Simulation summary

compound & space group & system & method & remark & E$_f$ [eV] \\
\hline
LaAuZnAs$_2$ & #156 & neutral zinc-site vacancy, 45-atom supercell, referenced to the pure elements & vdW-DF-C09 & doubtful: it includes the strain energy of another functional's geometry & 1.09 \\
Sc$_4$PAsSb$_2$ & #10 & neutral arsenic antisite on the phosphorus site, 32-atom supercell, referenced to the pure elements & GGA-PBEsol & - & 0.23 \\
CsCl-type LiPb & - & neutral lithium antisite on the lead site, 32-atom cell, Pb-rich growth conditions & vdW-DF & - & 0.60 \\
Ca$_5$Si$_2$Bi & #69 & neutral calcium antisite on the bismuth site, 32-atom supercell, referenced to the pure elements & OFR2 & doubtful: it includes the strain energy of another functional's geometry & 4.23 \\
USAs & P4/nmm & neutral As interstitial, 24-atom cell, from the pure elements & rVV10 & doubtful: it includes the strain energy of another functional's geometry & 3.73 \\
Ga$_3$Al$_3$NAs$_5$ & #6 & neutral aluminum-site vacancy (next to 2 N), 24-atom supercell, referenced to the pure elements & HSE & doubtful: it includes the strain energy of another functional's geometry & 3.45 \\
MnAl$_5$ & #189 & neutral aluminum-site vacancy (next to 10 Al and 2 Mn), 36-atom cell, Mn-rich growth conditions & BEEF-vdW & doubtful: it includes the strain energy of another functional's geometry & 1.20 \\
Sr$_3$InO & #51 & neutral strontium-site vacancy (9-fold site), 30-atom supercell, referenced to the pure elements & SOGGA & doubtful: it includes the strain energy of another functional's geometry & 2.27 \\
B2 WMo & - & neutral molybdenum-site vacancy, 32-atom cell, W-rich growth conditions & revTPSS & doubtful: it includes the strain energy of another functional's geometry & 4.10 \\
Si$_3$C$_2$Ge & #31 & neutral carbon self-interstitial, 24-atom supercell, referenced to the pure elements & LDA & doubtful: it includes the strain energy of another functional's geometry & 1.76 \\
HfZrSSe$_3$ & #10 & neutral zirconium-site vacancy (next to 2 S and 4 Se), 24-atom supercell, referenced to the pure elements & r2SCAN+rVV10 & - & 7.83 \\
Ta3WSe8 & - & neutral Ta vacancy (site 1 of 3) in a sheet, 36-atom cell, from the pure elements & PET-OMat-S (machine-learned potential) & - & 4.68 \\
WMo$_{11}$ & #71 & neutral molybdenum-site vacancy (site 3 of 5), 24-atom cell, Mo-rich growth conditions & LDA & doubtful: it includes the strain energy of another functional's geometry & 3.52 \\
MgGa$_2$Te$_4$ & #166 & neutral magnesium antisite on the tellurium site (4-fold site), 28-atom supercell, referenced to the pure elements & rVV10 & - & 1.50 \\
Co$_2$In$_3$ & #164 & neutral indium-site vacancy (11-fold site), 30-atom cell, In-rich growth conditions & GGA-PBEsol & - & 2.13 \\
Ca3Mg4La & P4/mmm & neutral La-on-Ca antisite (site 1 of 2), 32-atom cell, from the pure elements & GGA-PBEsol & - & -0.01 \\